DFT results

ZrSnPtSe6 [P3m1, no. 156]
functional: HSE06+D3(BJ)
remark: doubtful: it includes the strain energy of another functional's geometry
E_f: -0.80 eV atom⁻¹

K2UBr6 [Fm-3m, no. 225]
functional: LDA+U
remark: doubtful
DOS near E_F (about ±0.2 eV): 0.912 states/eV per atom
spin polarization ratio near the Fermi energy: 100 %